Relaxed structures from a DFT study of B on Si's site at the threading edge (a-type) dislocation in SiC (P63mc)

They can include metastable forms and reference structures, such as a clean host or a free molecule. Learned potentials proposed many of the starting structures, and made any amorphous part.

The defect in the perfect supercell (BC240Si239, net moment 1 μB), relaxed in r2SCAN:
480
Lattice="15.3883 -15.992 0 15.3883 15.992 0 0 0 10.0766" pbc="T T T"
B 15.389 -15.962 0.024
Si 15.388 -10.673 -0.001
Si 4.611 -2.658 -0.001
Si 26.165 -2.658 0
C 0 0 1.766
C 13.851 -13.334 1.885
C 16.926 -13.334 1.885
C 12.312 -10.669 1.887
C 15.388 -10.669 1.887
C 18.464 -10.669 1.887
C 7.694 -7.996 1.887
C 10.773 -8 1.887
C 13.85 -8.002 1.887
C 16.927 -8.002 1.887
C 20.004 -8 1.887
C 6.154 -5.329 1.887
C 9.233 -5.332 1.887
C 12.311 -5.334 1.887
C 15.388 -5.334 1.887
C 18.466 -5.334 1.887
C 21.543 -5.332 1.887
C 24.622 -5.329 1.887
C 4.615 -2.663 1.887
C 7.694 -2.665 1.887
C 10.772 -2.666 1.887
C 13.85 -2.667 1.887
C 16.927 -2.667 1.887
C 20.005 -2.666 1.887
C 23.083 -2.665 1.887
C 26.161 -2.663 1.888
C 3.077 0 1.885
C 6.153 0 1.887
C 9.232 0 1.887
C 12.31 0 1.887
C 15.388 0 1.887
C 18.466 0 1.887
C 21.544 0 1.887
C 24.624 0 1.887
C 27.7 0 1.885
C 4.616 2.663 1.887
C 7.695 2.665 1.887
C 10.772 2.666 1.887
C 13.85 2.667 1.887
C 16.927 2.667 1.887
C 20.004 2.666 1.887
C 23.082 2.665 1.887
C 26.16 2.663 1.887
C 6.156 5.329 1.887
C 9.234 5.332 1.887
C 12.311 5.333 1.887
C 15.388 5.334 1.887
C 18.465 5.333 1.887
C 21.543 5.332 1.887
C 24.621 5.329 1.887
C 7.695 7.996 1.887
C 10.773 8 1.887
C 13.85 8.001 1.887
C 16.927 8.001 1.887
C 20.003 8 1.887
C 12.313 10.668 1.887
C 15.388 10.668 1.886
C 18.464 10.669 1.887
C 13.851 13.333 1.884
C 16.926 13.333 1.884
Si 15.388 -14.244 2.488
Si 13.851 -11.561 2.519
Si 16.925 -11.561 2.519
Si 9.232 -8.886 2.518
Si 12.311 -8.891 2.518
Si 15.388 -8.891 2.519
Si 18.465 -8.891 2.518
Si 21.544 -8.886 2.518
Si 7.693 -6.218 2.518
Si 10.772 -6.222 2.518
Si 13.849 -6.223 2.518
Si 16.927 -6.223 2.518
Si 20.005 -6.222 2.518
Si 23.084 -6.218 2.518
Si 6.153 -3.55 2.518
Si 9.232 -3.554 2.518
Si 12.31 -3.555 2.518
Si 15.388 -3.556 2.518
Si 18.466 -3.556 2.518
Si 21.544 -3.554 2.518
Si 24.624 -3.551 2.519
Si 1.514 -0.868 2.484
Si 4.609 -0.885 2.518
Si 7.691 -0.887 2.518
Si 10.771 -0.889 2.518
Si 13.849 -0.889 2.518
Si 16.927 -0.889 2.518
Si 20.006 -0.888 2.518
Si 23.085 -0.887 2.518
Si 26.167 -0.885 2.518
Si 29.263 -0.868 2.484
Si 3.075 1.773 2.517
Si 6.154 1.776 2.518
Si 9.233 1.777 2.518
Si 12.311 1.778 2.518
Si 15.388 1.778 2.518
Si 18.466 1.778 2.518
Si 21.544 1.777 2.518
Si 24.622 1.776 2.518
Si 27.702 1.773 2.517
Si 4.616 4.438 2.518
Si 7.695 4.442 2.518
Si 10.773 4.444 2.518
Si 13.85 4.444 2.518
Si 16.927 4.444 2.518
Si 20.004 4.444 2.518
Si 23.082 4.442 2.518
Si 26.16 4.438 2.518
Si 9.235 7.11 2.518
Si 12.312 7.112 2.518
Si 15.388 7.112 2.518
Si 18.465 7.112 2.518
Si 21.542 7.11 2.518
Si 10.775 9.779 2.518
Si 13.851 9.78 2.518
Si 16.926 9.78 2.518
Si 20.002 9.779 2.518
Si 12.316 12.449 2.517
Si 18.46 12.449 2.517
Si 15.388 12.45 2.515
C 15.388 -14.223 4.395
C 13.85 -11.557 4.414
C 16.927 -11.557 4.414
C 9.232 -8.886 4.413
C 12.311 -8.89 4.413
C 15.388 -8.891 4.413
C 18.466 -8.89 4.413
C 21.545 -8.886 4.413
C 7.693 -6.219 4.413
C 10.772 -6.222 4.413
C 13.85 -6.224 4.413
C 16.927 -6.224 4.413
C 20.005 -6.222 4.413
C 23.084 -6.219 4.413
C 6.154 -3.552 4.413
C 9.232 -3.555 4.413
C 12.311 -3.556 4.413
C 15.388 -3.557 4.413
C 18.466 -3.556 4.413
C 21.544 -3.555 4.413
C 24.623 -3.552 4.413
C 1.532 -0.882 4.393
C 4.613 -0.886 4.414
C 7.693 -0.888 4.413
C 10.771 -0.889 4.413
C 13.849 -0.89 4.413
C 16.927 -0.89 4.413
C 20.005 -0.889 4.413
C 23.084 -0.888 4.413
C 26.164 -0.886 4.414
C 29.244 -0.882 4.394
C 3.079 1.776 4.412
C 6.156 1.777 4.412
C 9.234 1.777 4.413
C 12.311 1.777 4.413
C 15.388 1.777 4.413
C 18.466 1.777 4.413
C 21.543 1.777 4.413
C 24.621 1.777 4.413
C 27.698 1.776 4.412
C 4.618 4.44 4.413
C 7.696 4.442 4.413
C 10.773 4.443 4.413
C 13.85 4.443 4.413
C 16.927 4.443 4.413
C 20.004 4.443 4.413
C 23.081 4.442 4.413
C 26.159 4.44 4.413
C 9.235 7.109 4.413
C 12.312 7.11 4.413
C 15.388 7.11 4.412
C 18.465 7.11 4.412
C 21.542 7.109 4.413
C 10.774 9.776 4.413
C 13.85 9.777 4.412
C 16.926 9.777 4.412
C 20.003 9.776 4.412
C 12.314 12.444 4.413
C 15.388 12.442 4.41
C 18.463 12.444 4.413
Si 13.854 -13.341 5.038
Si 16.923 -13.341 5.038
Si 12.312 -10.67 5.038
Si 15.388 -10.671 5.038
Si 18.465 -10.67 5.038
Si 7.693 -7.996 5.037
Si 10.771 -8 5.037
Si 13.849 -8.002 5.037
Si 16.927 -8.002 5.037
Si 20.005 -8 5.037
Si 6.153 -5.328 5.037
Si 9.232 -5.332 5.037
Si 12.31 -5.334 5.037
Si 15.388 -5.335 5.037
Si 18.466 -5.334 5.037
Si 21.544 -5.332 5.037
Si 24.623 -5.329 5.037
Si 4.612 -2.662 5.037
Si 7.692 -2.665 5.037
Si 10.771 -2.667 5.037
Si 13.849 -2.667 5.037
Si 16.927 -2.667 5.037
Si 20.006 -2.667 5.037
Si 23.084 -2.665 5.037
Si 26.164 -2.662 5.037
Si 0 -0.002 5.031
Si 3.066 -0.001 5.037
Si 6.151 0 5.037
Si 9.231 0 5.037
Si 12.31 -0.001 5.037
Si 15.388 -0.001 5.037
Si 18.466 -0.001 5.037
Si 21.545 0 5.037
Si 24.625 0 5.038
Si 27.71 -0.001 5.037
Si 4.615 2.662 5.037
Si 7.694 2.664 5.037
Si 10.772 2.666 5.036
Si 13.85 2.666 5.036
Si 16.927 2.666 5.037
Si 20.005 2.666 5.037
Si 23.083 2.665 5.037
Si 26.162 2.662 5.037
Si 6.156 5.328 5.037
Si 9.234 5.331 5.037
Si 12.311 5.333 5.036
Si 15.388 5.333 5.036
Si 18.465 5.333 5.036
Si 21.543 5.331 5.037
Si 24.621 5.328 5.037
Si 7.695 7.996 5.037
Si 10.774 7.999 5.036
Si 13.85 8.001 5.036
Si 16.926 8.001 5.036
Si 20.003 8 5.036
Si 12.314 10.668 5.037
Si 15.388 10.669 5.035
Si 18.463 10.668 5.036
Si 13.855 13.339 5.034
Si 16.921 13.339 5.034
C 13.854 -13.34 6.93
C 16.923 -13.339 6.929
C 12.312 -10.669 6.926
C 15.388 -10.668 6.926
C 18.465 -10.669 6.926
C 7.694 -7.996 6.925
C 10.773 -8 6.926
C 13.85 -8.001 6.926
C 16.927 -8.001 6.926
C 20.004 -8 6.926
C 6.155 -5.329 6.925
C 9.233 -5.332 6.925
C 12.311 -5.334 6.926
C 15.388 -5.334 6.926
C 18.466 -5.334 6.926
C 21.543 -5.332 6.926
C 24.622 -5.329 6.926
C 4.616 -2.663 6.925
C 7.694 -2.665 6.925
C 10.772 -2.666 6.925
C 13.85 -2.667 6.926
C 16.927 -2.667 6.926
C 20.005 -2.666 6.926
C 23.083 -2.665 6.926
C 26.161 -2.663 6.925
C 0 0 6.908
C 3.068 0.002 6.929
C 6.152 0.001 6.926
C 9.232 0 6.926
C 12.31 0 6.925
C 15.388 0 6.925
C 18.466 0 6.926
C 21.545 0 6.926
C 24.624 0.001 6.926
C 27.709 0.002 6.929
C 4.615 2.663 6.924
C 7.694 2.665 6.925
C 10.772 2.666 6.925
C 13.85 2.666 6.925
C 16.927 2.666 6.925
C 20.005 2.666 6.925
C 23.083 2.665 6.926
C 26.161 2.663 6.925
C 6.155 5.329 6.925
C 9.234 5.332 6.925
C 12.311 5.333 6.925
C 15.388 5.333 6.925
C 18.465 5.333 6.925
C 21.543 5.332 6.926
C 24.621 5.329 6.926
C 7.695 7.996 6.926
C 10.773 8 6.926
C 13.85 8 6.925
C 16.926 8 6.925
C 20.003 8 6.925
C 12.313 10.668 6.926
C 15.388 10.668 6.923
C 18.463 10.668 6.925
C 13.855 13.338 6.926
C 16.922 13.338 6.926
Si 12.317 -12.452 7.558
Si 15.388 -12.45 7.561
Si 18.46 -12.452 7.558
Si 10.774 -9.78 7.557
Si 13.85 -9.781 7.558
Si 16.927 -9.781 7.558
Si 20.003 -9.78 7.557
Si 9.233 -7.11 7.557
Si 12.311 -7.112 7.557
Si 15.388 -7.113 7.557
Si 18.466 -7.112 7.557
Si 21.543 -7.11 7.557
Si 4.614 -4.438 7.557
Si 7.693 -4.442 7.556
Si 10.772 -4.444 7.556
Si 13.849 -4.445 7.556
Si 16.927 -4.445 7.557
Si 20.005 -4.444 7.557
Si 23.083 -4.442 7.557
Si 26.162 -4.438 7.557
Si 3.073 -1.774 7.56
Si 6.153 -1.776 7.557
Si 9.232 -1.777 7.556
Si 12.31 -1.778 7.556
Si 15.388 -1.778 7.556
Si 18.466 -1.778 7.557
Si 21.544 -1.777 7.557
Si 24.624 -1.776 7.557
Si 27.703 -1.775 7.56
Si 1.513 0.868 7.596
Si 4.606 0.884 7.558
Si 7.69 0.888 7.557
Si 10.771 0.889 7.556
Si 13.849 0.889 7.556
Si 16.927 0.889 7.556
Si 20.006 0.889 7.557
Si 23.086 0.888 7.557
Si 26.17 0.884 7.558
Si 29.263 0.868 7.596
Si 6.153 3.55 7.557
Si 9.232 3.554 7.556
Si 12.311 3.556 7.556
Si 15.388 3.556 7.556
Si 18.466 3.556 7.556
Si 21.544 3.554 7.556
Si 24.624 3.55 7.557
Si 7.694 6.218 7.556
Si 10.773 6.222 7.556
Si 13.85 6.224 7.556
Si 16.927 6.224 7.556
Si 20.004 6.222 7.556
Si 23.083 6.218 7.557
Si 9.234 8.886 7.556
Si 12.313 8.891 7.556
Si 15.388 8.893 7.556
Si 18.463 8.891 7.556
Si 21.543 8.886 7.556
Si 13.853 11.563 7.556
Si 16.923 11.563 7.556
Si 15.388 14.242 7.591
C 13.857 11.574 9.449
C 16.919 11.575 9.449
C 12.324 -12.46 9.451
C 18.453 -12.459 9.451
C 15.388 -12.447 9.452
C 10.777 -9.782 9.452
C 13.851 -9.78 9.451
C 16.925 -9.78 9.451
C 20 -9.782 9.452
C 9.235 -7.111 9.451
C 12.312 -7.111 9.451
C 15.388 -7.112 9.451
C 18.465 -7.111 9.451
C 21.542 -7.111 9.451
C 4.616 -4.437 9.451
C 7.695 -4.442 9.451
C 10.773 -4.444 9.451
C 13.85 -4.444 9.451
C 16.927 -4.444 9.451
C 20.004 -4.444 9.451
C 23.082 -4.442 9.451
C 26.16 -4.437 9.451
C 3.078 -1.774 9.45
C 6.154 -1.776 9.451
C 9.233 -1.777 9.451
C 12.311 -1.777 9.451
C 15.388 -1.777 9.451
C 18.466 -1.777 9.451
C 21.544 -1.777 9.451
C 24.622 -1.776 9.451
C 27.699 -1.774 9.451
C 1.436 0.824 9.49
C 29.341 0.823 9.49
C 4.596 0.885 9.451
C 7.688 0.888 9.451
C 10.77 0.889 9.451
C 13.849 0.89 9.451
C 16.928 0.89 9.451
C 20.007 0.889 9.451
C 23.089 0.888 9.452
C 26.181 0.885 9.451
C 6.152 3.551 9.451
C 9.232 3.555 9.451
C 12.311 3.557 9.451
C 15.388 3.557 9.451
C 18.466 3.557 9.451
C 21.544 3.555 9.451
C 24.625 3.551 9.451
C 7.693 6.219 9.451
C 10.773 6.224 9.451
C 13.85 6.225 9.451
C 16.927 6.225 9.451
C 20.004 6.224 9.451
C 23.084 6.218 9.451
C 9.233 8.887 9.451
C 12.314 8.896 9.451
C 15.388 8.895 9.45
C 18.463 8.896 9.451
C 21.544 8.887 9.451
C 15.388 14.325 9.482
Si 13.872 -13.372 10.075
Si 16.905 -13.371 10.075
Si 12.318 -10.678 10.075
Si 18.458 -10.678 10.075
Si 7.694 -7.996 10.075
Si 10.774 -8.002 10.075
Si 13.85 -8.002 10.075
Si 16.927 -8.002 10.075
Si 20.002 -8.002 10.075
Si 6.154 -5.327 10.075
Si 9.233 -5.332 10.075
Si 12.311 -5.333 10.075
Si 15.388 -5.334 10.075
Si 18.466 -5.333 10.075
Si 21.543 -5.332 10.075
Si 24.623 -5.327 10.075
Si 7.692 -2.663 10.075
Si 10.771 -2.665 10.075
Si 13.849 -2.666 10.075
Si 16.927 -2.666 10.075
Si 20.005 -2.665 10.075
Si 23.084 -2.664 10.075
Si 3.03 0.006 10.075
Si 6.142 0.001 10.074
Si 9.229 0.001 10.075
Si 12.31 0.001 10.075
Si 15.388 0.001 10.075
Si 18.467 0.001 10.075
Si 21.548 0.001 10.075
Si 24.635 0.001 10.075
Si 27.747 0.006 10.075
Si 4.609 2.659 10.074
Si 7.691 2.665 10.075
Si 10.771 2.667 10.075
Si 13.85 2.668 10.075
Si 16.927 2.668 10.075
Si 20.006 2.667 10.075
Si 23.085 2.665 10.075
Si 26.168 2.659 10.074
Si 6.153 5.327 10.075
Si 9.233 5.333 10.075
Si 12.311 5.335 10.075
Si 15.388 5.336 10.075
Si 18.465 5.335 10.075
Si 21.544 5.333 10.075
Si 24.624 5.327 10.075
Si 7.694 7.996 10.075
Si 10.774 8.003 10.075
Si 13.851 8.005 10.075
Si 16.926 8.005 10.075
Si 20.003 8.003 10.075
Si 12.317 10.68 10.075
Si 15.388 10.68 10.075
Si 18.459 10.68 10.075
Si 13.874 13.378 10.074
Si 16.902 13.378 10.074

The defect in the perfect supercell (BC240Si239, net moment 1 μB), relaxed in r2SCAN:
480
Lattice="15.3883 -15.992 0 15.3883 15.992 0 0 0 10.0766" pbc="T T T"
C 13.848 -13.326 1.885
C 16.926 -13.325 1.891
C 12.31 -10.662 1.887
C 15.388 -10.664 1.888
C 18.464 -10.664 1.887
C 7.692 -7.995 1.887
C 10.77 -7.996 1.887
C 13.849 -7.998 1.887
C 16.926 -7.998 1.888
C 20.004 -7.998 1.887
C 6.153 -5.329 1.887
C 9.231 -5.33 1.887
C 12.309 -5.332 1.887
C 15.387 -5.332 1.888
C 18.465 -5.332 1.888
C 21.543 -5.332 1.887
C 24.622 -5.33 1.887
C 4.614 -2.663 1.887
C 7.691 -2.664 1.888
C 10.77 -2.665 1.887
C 13.848 -2.666 1.887
C 16.926 -2.667 1.887
C 20.004 -2.666 1.887
C 23.083 -2.666 1.888
C 26.161 -2.664 1.888
C -0.003 -0.001 1.892
C 3.078 -0.001 1.892
C 6.152 0.001 1.887
C 9.23 0 1.887
C 12.309 0 1.887
C 15.387 -0.001 1.887
C 18.465 -0.001 1.887
C 21.544 0 1.887
C 24.622 0 1.887
C 27.701 0.001 1.888
C 4.616 2.666 1.884
C 7.693 2.666 1.886
C 10.771 2.665 1.887
C 13.848 2.665 1.887
C 16.926 2.665 1.887
C 20.004 2.665 1.887
C 23.082 2.665 1.887
C 26.16 2.666 1.886
C 6.155 5.33 1.886
C 9.232 5.331 1.887
C 12.31 5.331 1.887
C 15.388 5.331 1.887
C 18.465 5.331 1.887
C 21.543 5.331 1.887
C 24.62 5.331 1.887
C 7.694 7.996 1.887
C 10.772 7.997 1.887
C 13.849 7.997 1.887
C 16.926 7.997 1.886
C 20.004 7.997 1.887
C 12.311 10.663 1.887
C 15.388 10.662 1.886
C 18.465 10.662 1.886
C 13.85 13.329 1.887
C 16.926 13.327 1.884
Si 15.386 -14.214 2.514
Si 13.848 -11.55 2.518
Si 16.926 -11.55 2.523
Si 9.231 -8.884 2.518
Si 12.309 -8.885 2.518
Si 15.387 -8.887 2.519
Si 18.465 -8.887 2.519
Si 21.543 -8.885 2.518
Si 7.692 -6.218 2.518
Si 10.77 -6.219 2.518
Si 13.848 -6.221 2.519
Si 16.926 -6.221 2.519
Si 20.004 -6.221 2.518
Si 23.083 -6.219 2.518
Si 6.152 -3.552 2.519
Si 9.23 -3.553 2.518
Si 12.309 -3.554 2.518
Si 15.387 -3.555 2.518
Si 18.465 -3.555 2.518
Si 21.544 -3.554 2.518
Si 24.622 -3.553 2.519
Si 1.538 -0.889 2.514
Si 4.615 -0.888 2.523
Si 7.691 -0.887 2.519
Si 10.769 -0.888 2.518
Si 13.848 -0.889 2.518
Si 16.926 -0.889 2.518
Si 20.005 -0.889 2.518
Si 23.083 -0.888 2.518
Si 26.161 -0.887 2.519
Si 29.237 -0.888 2.523
Si 3.078 1.778 2.513
Si 6.154 1.778 2.517
Si 9.232 1.777 2.518
Si 12.309 1.777 2.518
Si 15.387 1.776 2.518
Si 18.465 1.776 2.518
Si 21.543 1.777 2.518
Si 24.621 1.777 2.518
Si 27.698 1.777 2.517
Si 4.616 4.442 2.517
Si 7.694 4.443 2.518
Si 10.771 4.442 2.518
Si 13.849 4.442 2.518
Si 16.926 4.442 2.518
Si 20.004 4.442 2.518
Si 23.081 4.442 2.518
Si 26.159 4.442 2.518
Si 9.233 7.108 2.518
Si 12.31 7.108 2.518
Si 15.388 7.108 2.518
Si 18.465 7.108 2.518
Si 21.542 7.108 2.518
Si 10.773 9.774 2.518
Si 13.85 9.774 2.518
Si 16.926 9.774 2.517
Si 20.003 9.774 2.518
Si 12.312 12.44 2.519
Si 15.388 12.439 2.517
Si 18.465 12.439 2.517
C 15.387 -14.214 4.406
C 13.848 -11.551 4.412
C 16.926 -11.559 4.423
C 9.231 -8.883 4.413
C 12.309 -8.885 4.413
C 15.388 -8.89 4.415
C 18.465 -8.89 4.414
C 21.543 -8.885 4.413
C 7.69 -6.217 4.413
C 10.769 -6.219 4.413
C 13.848 -6.222 4.414
C 16.926 -6.223 4.414
C 20.004 -6.222 4.414
C 23.083 -6.219 4.413
C 9.229 -3.552 4.413
C 12.308 -3.555 4.413
C 15.387 -3.556 4.413
C 18.465 -3.556 4.413
C 21.544 -3.555 4.413
C 24.624 -3.552 4.413
C 6.149 -3.549 4.414
C 1.538 -0.889 4.406
C 4.607 -0.883 4.423
C 7.687 -0.886 4.414
C 10.768 -0.888 4.413
C 13.847 -0.889 4.413
C 16.926 -0.89 4.413
C 20.005 -0.889 4.413
C 23.085 -0.888 4.413
C 26.165 -0.886 4.414
C 29.246 -0.883 4.423
C 3.078 1.778 4.406
C 6.154 1.778 4.411
C 9.231 1.777 4.412
C 12.309 1.777 4.413
C 15.387 1.776 4.413
C 18.465 1.776 4.413
C 21.543 1.777 4.413
C 24.622 1.777 4.413
C 27.699 1.778 4.411
C 4.616 4.441 4.411
C 7.694 4.443 4.412
C 10.771 4.442 4.412
C 13.849 4.442 4.412
C 16.926 4.442 4.412
C 20.004 4.442 4.412
C 23.081 4.442 4.413
C 26.159 4.443 4.412
C 9.233 7.109 4.413
C 12.31 7.108 4.412
C 15.388 7.108 4.412
C 18.465 7.108 4.412
C 21.542 7.108 4.412
C 10.774 9.775 4.413
C 13.85 9.774 4.412
C 16.926 9.774 4.412
C 20.003 9.774 4.412
C 12.315 12.442 4.414
C 15.389 12.439 4.411
C 18.464 12.439 4.411
Si 13.848 -13.326 5.034
Si 16.926 -13.343 5.039
Si 12.31 -10.662 5.036
Si 15.388 -10.668 5.04
Si 18.465 -10.668 5.04
Si 7.692 -7.994 5.037
Si 10.77 -7.996 5.037
Si 13.849 -8 5.037
Si 16.926 -8.001 5.038
Si 20.003 -8 5.037
Si 6.151 -5.327 5.037
Si 9.23 -5.329 5.037
Si 12.309 -5.332 5.037
Si 15.387 -5.333 5.037
Si 18.465 -5.333 5.037
Si 21.543 -5.332 5.037
Si 24.622 -5.329 5.037
Si 4.609 -2.661 5.04
Si 7.689 -2.663 5.038
Si 10.769 -2.665 5.037
Si 13.848 -2.667 5.037
Si 16.926 -2.667 5.037
Si 20.005 -2.667 5.037
Si 23.084 -2.665 5.037
Si 26.163 -2.663 5.038
Si 0.014 0.009 5.039
Si 3.062 0.009 5.039
Si 6.148 0.004 5.04
Si 9.228 0.001 5.037
Si 12.308 0 5.037
Si 15.387 -0.001 5.037
Si 18.466 -0.001 5.037
Si 21.545 0 5.037
Si 24.625 0.001 5.037
Si 27.705 0.003 5.04
Si 4.616 2.666 5.034
Si 7.692 2.666 5.036
Si 10.77 2.665 5.036
Si 13.848 2.665 5.036
Si 16.926 2.665 5.036
Si 20.004 2.665 5.036
Si 23.082 2.665 5.036
Si 26.16 2.666 5.036
Si 6.155 5.33 5.036
Si 9.232 5.331 5.036
Si 12.31 5.331 5.036
Si 15.387 5.331 5.036
Si 18.465 5.331 5.036
Si 21.543 5.331 5.036
Si 24.62 5.331 5.036
Si 7.694 7.996 5.037
Si 10.772 7.998 5.036
Si 13.849 7.997 5.036
Si 16.926 7.997 5.036
Si 20.003 7.997 5.036
Si 12.313 10.665 5.037
Si 15.388 10.663 5.036
Si 18.464 10.663 5.036
Si 13.855 13.331 5.04
Si 16.926 13.327 5.034
C 13.848 -13.326 6.921
C 12.311 -10.664 6.925
C 15.398 -10.69 6.927
C 18.455 -10.69 6.927
C 7.691 -7.993 6.925
C 10.771 -7.996 6.925
C 13.852 -8.006 6.926
C 16.926 -8.005 6.926
C 20 -8.006 6.926
C 6.148 -5.321 6.926
C 9.229 -5.329 6.926
C 12.31 -5.334 6.926
C 15.388 -5.335 6.926
C 18.465 -5.335 6.926
C 21.543 -5.334 6.926
C 24.623 -5.329 6.926
C 7.685 -2.661 6.926
C 10.768 -2.665 6.926
C 13.847 -2.667 6.926
C 16.926 -2.667 6.926
C 20.005 -2.667 6.926
C 23.085 -2.665 6.926
C 26.167 -2.661 6.926
C 4.596 -2.641 6.927
C 6.124 0.006 6.927
C 9.221 0.001 6.926
C 12.306 0 6.925
C 15.386 -0.001 6.925
C 18.466 -0.001 6.926
C 21.547 0 6.926
C 24.631 0.001 6.926
C 27.728 0.005 6.927
C 4.617 2.666 6.921
C 7.69 2.666 6.925
C 10.769 2.665 6.925
C 13.848 2.665 6.925
C 16.926 2.665 6.925
C 20.005 2.665 6.925
C 23.083 2.665 6.925
C 26.162 2.666 6.925
C 6.153 5.329 6.925
C 9.232 5.331 6.925
C 12.31 5.331 6.925
C 15.387 5.331 6.925
C 18.465 5.331 6.925
C 21.543 5.331 6.925
C 24.621 5.331 6.925
C 7.694 7.996 6.925
C 10.773 7.999 6.925
C 13.849 7.998 6.925
C 16.926 7.998 6.925
C 20.003 7.998 6.925
C 12.316 10.67 6.926
C 15.389 10.665 6.925
C 18.464 10.665 6.925
C 16.926 13.326 6.921
C 13.868 13.351 6.927
C 16.926 -13.465 6.95
C 0.12 0.07 6.95
C 2.956 0.07 6.95
B 1.538 0.889 7.204
Si 15.403 -12.486 7.551
Si 18.449 -12.486 7.55
Si 12.312 -12.44 7.556
Si 10.772 -9.773 7.556
Si 13.856 -9.788 7.556
Si 16.926 -9.786 7.556
Si 19.997 -9.788 7.556
Si 9.231 -7.106 7.556
Si 12.312 -7.112 7.556
Si 15.389 -7.113 7.557
Si 18.464 -7.113 7.557
Si 21.541 -7.112 7.556
Si 4.606 -4.427 7.556
Si 7.689 -4.438 7.556
Si 10.77 -4.443 7.557
Si 13.849 -4.445 7.557
Si 16.926 -4.445 7.557
Si 20.004 -4.445 7.557
Si 23.083 -4.443 7.557
Si 26.163 -4.438 7.556
Si 6.143 -1.77 7.556
Si 9.227 -1.776 7.556
Si 12.307 -1.778 7.556
Si 15.387 -1.778 7.556
Si 18.465 -1.778 7.556
Si 21.545 -1.778 7.557
Si 24.626 -1.776 7.557
Si 27.71 -1.77 7.556
Si 3.043 -1.738 7.55
Si 4.566 0.899 7.55
Si 7.677 0.89 7.556
Si 10.765 0.888 7.556
Si 13.847 0.888 7.556
Si 16.926 0.888 7.556
Si 20.006 0.888 7.556
Si 23.087 0.888 7.556
Si 26.176 0.89 7.556
Si 29.286 0.898 7.551
Si 6.152 3.553 7.555
Si 9.23 3.554 7.556
Si 12.309 3.554 7.556
Si 15.387 3.554 7.556
Si 18.465 3.554 7.556
Si 21.544 3.554 7.556
Si 24.622 3.554 7.556
Si 7.692 6.219 7.556
Si 10.771 6.221 7.556
Si 13.849 6.22 7.556
Si 16.926 6.22 7.556
Si 20.004 6.22 7.556
Si 23.081 6.221 7.556
Si 9.233 8.886 7.556
Si 12.313 8.89 7.556
Si 15.388 8.887 7.556
Si 18.465 8.887 7.556
Si 21.54 8.89 7.556
Si 13.858 11.564 7.556
Si 16.926 11.554 7.555
Si 15.421 14.254 7.55
C 15.388 -12.439 9.447
C 18.465 -12.439 9.447
C 3.076 -1.775 9.447
C 4.614 0.889 9.447
C 29.238 0.889 9.447
C 6.152 3.553 9.45
C 16.926 11.553 9.45
C 15.388 14.217 9.447
C 12.312 -12.439 9.45
C 10.772 -9.773 9.451
C 13.85 -9.775 9.451
C 16.926 -9.775 9.451
C 20.003 -9.775 9.451
C 9.232 -7.107 9.451
C 12.31 -7.109 9.451
C 15.388 -7.11 9.452
C 18.465 -7.11 9.451
C 21.542 -7.109 9.451
C 4.614 -4.439 9.451
C 7.692 -4.441 9.451
C 10.771 -4.443 9.451
C 13.848 -4.443 9.451
C 16.926 -4.444 9.451
C 20.004 -4.443 9.451
C 23.082 -4.443 9.451
C 26.16 -4.441 9.451
C 6.152 -1.775 9.451
C 9.23 -1.777 9.451
C 12.309 -1.777 9.451
C 15.387 -1.778 9.451
C 18.465 -1.778 9.451
C 21.544 -1.777 9.451
C 24.622 -1.777 9.451
C 27.7 -1.776 9.451
C 7.69 0.889 9.451
C 10.769 0.888 9.451
C 13.848 0.888 9.451
C 16.926 0.888 9.451
C 20.005 0.888 9.451
C 23.083 0.888 9.451
C 26.162 0.889 9.451
C 9.231 3.554 9.45
C 12.309 3.554 9.451
C 15.387 3.554 9.451
C 18.465 3.554 9.451
C 21.543 3.554 9.451
C 24.622 3.554 9.451
C 7.693 6.219 9.451
C 10.771 6.22 9.451
C 13.849 6.22 9.451
C 16.926 6.22 9.451
C 20.004 6.22 9.451
C 23.082 6.22 9.451
C 9.232 8.885 9.451
C 12.311 8.886 9.451
C 15.388 8.886 9.45
C 18.465 8.886 9.45
C 21.542 8.887 9.451
C 13.85 11.553 9.451
C 1.538 0.889 9.605
Si 13.851 -13.328 10.073
Si 16.926 -13.308 10.069
Si 12.31 -10.662 10.074
Si 15.388 -10.663 10.073
Si 18.465 -10.663 10.072
Si 7.693 -7.995 10.074
Si 10.771 -7.996 10.075
Si 13.849 -7.998 10.075
Si 16.926 -7.999 10.075
Si 20.003 -7.998 10.074
Si 6.153 -5.328 10.074
Si 9.231 -5.33 10.075
Si 12.309 -5.332 10.075
Si 15.387 -5.332 10.075
Si 18.465 -5.332 10.075
Si 21.543 -5.332 10.075
Si 24.621 -5.33 10.075
Si 4.614 -2.663 10.072
Si 7.691 -2.664 10.075
Si 10.77 -2.665 10.075
Si 13.848 -2.666 10.075
Si 16.926 -2.666 10.075
Si 20.004 -2.666 10.075
Si 23.083 -2.666 10.075
Si 26.161 -2.664 10.075
Si 3.092 -0.009 10.07
Si 6.152 0.001 10.072
Si 9.23 0 10.074
Si 12.308 0 10.075
Si 15.387 -0.001 10.075
Si 18.465 -0.001 10.075
Si 21.544 0 10.075
Si 24.622 0 10.074
Si 27.7 0.001 10.073
Si 30.76 -0.009 10.07
Si 4.613 2.664 10.072
Si 7.692 2.666 10.074
Si 10.77 2.665 10.074
Si 13.848 2.665 10.074
Si 16.926 2.665 10.074
Si 20.004 2.665 10.075
Si 23.083 2.665 10.075
Si 26.161 2.665 10.074
Si 6.154 5.329 10.074
Si 9.232 5.331 10.074
Si 12.31 5.331 10.074
Si 15.388 5.331 10.074
Si 18.465 5.331 10.074
Si 21.543 5.331 10.074
Si 24.621 5.331 10.074
Si 7.693 7.996 10.075
Si 10.772 7.997 10.074
Si 13.849 7.997 10.074
Si 16.926 7.997 10.074
Si 20.003 7.997 10.074
Si 12.311 10.663 10.074
Si 15.388 10.663 10.074
Si 18.464 10.664 10.074
Si 13.85 13.329 10.072
Si 16.926 13.33 10.072
